First-principles data

Cs2 O6 Pt1 Te1 (P-3m1, trigonal); r2SCAN; average volume per atom 19.5 Å^3/atom
SrLaAgS3 (Pnma); r2SCAN; average volume per atom 24.1 Å^3/atom
Sc5CoIn4 (P4/mmm); r2SCAN (remark: metallic, and in good metals electrons carry most of the heat); bulk-to-shear modulus ratio 1.86; longitudinal speed of sound 4.73 km/s; transverse sound velocity 2.64 km/s; Debye-averaged speed of sound 2.94 km/s; characteristic Debye temperature Θ 317 K; amorphous limit of the lattice thermal conductivity 0.73 W/mK
BaBiSe3 (C2/m); r²SCAN+rVV10 (remark: elastically unstable); elastic constant C11 43.8 GPa; elastic constant C12 19.3 GPa; elastic constant C13 16.0 GPa; elastic constant C22 94.9 GPa; elastic constant C23 24.5 GPa; elastic constant C33 36.2 GPa
Ag1 Ba1 F7 Mg1 (P2₁/c, monoclinic); r2SCAN; average volume per atom 13.6 Å^3/atom
Mo2 Nd2 O7 (I4₁/a, tetragonal); r²SCAN+U (remark: 4f levels left out); E_hull 0.0 meV atom⁻¹; D_calc 6.76 g cm⁻³; total magnetization excluding 4f moments 4 μB per formula unit
C22H24O2 (P-1); r²SCAN+rVV10; EFG Vzz (O) -17.9 ×10²¹ V/m²; (Vxx − Vyy)/Vzz at the O site 0.24; absolute value of eQV_zz/h at the oxygen nucleus 11.1 MHz; highest zero-field quadrupole resonance frequency of the O nuclei 3.29 MHz
Cu4 F12 K1 Li3 (C2/m, monoclinic); r²SCAN+U; E_hull 31 meV atom⁻¹; D_calc 4.09 g cm⁻³